DFT results

formula  symmetry  system  theory  remark  result
titanium tantalum carbide (Ti2TaC2)  #15  -  r2SCAN  -  lattice constant a 5.322 Å; lattice constant b 9.255 Å; lattice constant c 5.339 Å; density 8.015 g/cm³; mean distance to the nearest neighbour 2.123 Å; β of the conventional cell 108.6 °
TaFeTeSe2  #6  -  MS-B86bl  not the ground state  density of states within about 0.4 eV of the Fermi level 0.367 states/eV per atom; spin polarisation near the Fermi level -39.38 %; largest spin moment on one atom 2.725 μB
In2GeS  #122  -  HISS  -  mean electron effective mass 0.07 m_e
tin gold indium antimonide (SnAu2InSb2)  #115  -  PET-OMat-S (machine-learned potential)  doubtful: the cell is unstable against strain in DFT  shear modulus (Hill average) 8.22 GPa; Young's modulus (Hill average) 23.67 GPa; elastic constant C11 78.21 GPa; elastic constant C12 65.81 GPa; elastic constant C13 55.11 GPa; elastic constant C33 86.84 GPa
intermetallic RuRhGa2  #225  -  r2SCAN  -  density 10.61 g/cm³; mean distance to the nearest neighbour 2.594 Å; lattice constant a 5.991 Å; mean distance from the Rh site to its 8 nearest neighbours 2.594 Å
SiC3O8  C2  -  PBEsol  -  longitudinal speed of sound in a polycrystal 8.245 km/s; transverse speed of sound in a polycrystal 5.412 km/s; elastic Debye temperature 859.2 K
calcium zinc phosphide (CaZnP)  #12  +3% axial strain in the [010] direction  r2SCAN  -  volume 21.3 Å³/atom
RbKNaBi  F-43m  -  LDA  -  lowest optical phonon at the zone centre (negative if imaginary) 61.32 cm⁻¹